Calculations on a Mo atom (bonded to 5 Cl, and to 3 Rh of the surface) of intact adsorbed MoCl5 on clean Rh(111) surface (adsorption density 1.01 nm⁻²) with r2SCAN ΔSCF on r2SCAN+rVV10 geometries (remark: not checked against measurements; includes a rearrangement of the slab; about the mean of a spin-split line; less sure for a transition metal in a compound) yield a Mo 3d5/2 core-level shift vs. Mo bonded to 6 C in gaseous molybdenum hexacarbonyl (adsorbate-free surface work function added) of -0.95 eV, an initial-state part of the Mo 3d5/2 shift (relative to Mo bonded to 6 C in gaseous hexacarbonylmolybdenum, after adding the adsorbate-free surface's work function) of 2.16 eV and a final-state (screening) part of the Mo 3d5/2 shift (relative to Mo bonded to 6 C in gaseous hexacarbonylmolybdenum, after adding the adsorbate-free surface's work function) of -3.11 eV.

Calculations on a Mo atom (in Cl3Mo; bonded to 3 Cl, and to 3 Ir of the surface) of the adsorbed product of the step MoCl4* → MoCl3* + Cl* (earlier: MoCl5 dissociates at its bond to Cl) on clean Ir(111) surface (adsorption density 0.98 nm⁻²) with r2SCAN ΔSCF on r2SCAN+rVV10 geometries (remark: not checked against measurements; the product may have lower forms; less sure for a transition metal in a compound) yield a Mo 3d5/2 core-level shift vs. Mo bonded to 6 C in gaseous molybdenum hexacarbonyl (adsorbate-free surface work function added) of -0.60 eV, an initial-state part of the Mo 3d5/2 shift (relative to Mo bonded to 6 C in gaseous hexacarbonylmolybdenum, after adding the adsorbate-free surface's work function) of 2.64 eV and a final-state (screening) part of the Mo 3d5/2 shift (relative to Mo bonded to 6 C in gaseous hexacarbonylmolybdenum, after adding the adsorbate-free surface's work function) of -3.24 eV.

Calculations on a Mo atom (bonded to 2 O and 2 Cl, and to 2 C of the surface) of intact adsorbed MoO2Cl2 on bare diamond(100), with symmetric dimers (2×1) (adsorption density 0.99 nm⁻²) with r2SCAN ΔSCF on r2SCAN+rVV10 geometries (remark: not checked against measurements; partly dissociated, with a bond stretched by over 18%; less sure, as electrons probably drifted into a level that the hole pulls down; less sure for a transition metal in a compound) yield a Mo 3d5/2 core-level shift relative to Mo bonded to 2 O and 2 Cl in gas-phase MoO2Cl2 of -3.33 eV and a core-hole screening contribution to the Mo 3d5/2 BE shift (referenced to Mo with 2 O and 2 Cl bonded neighbors in MoO2Cl2 vapor) of -2.74 eV.